Calculated properties

Crystal & Space group & Method & Reflectance (450 nm) [%] & Reflectance (550 nm) [%] & Reflectance (633 nm) [%] & Reflectance (650 nm) [%] \\
\hline
Mg$_6$Ir$_2$Pd & P-3m1, no. 164 & DFT-r2SCAN & 49 & 56 & 63 & 63 \\
CaMg$_4$Ga$_2$ & P4$_2$/mnm, no. 136 & DFT-r2SCAN & 67 & 69 & 67 & 68 \\
Cu3Rh3S8 & R-3m & DFT-r2SCAN & 48 & 40 & 38 & 38 \\
Zr$_3$TaS$_8$ & R-3m, no. 166 & r2SCAN+rVV10 & 39 & 38 & 34 & 33 \\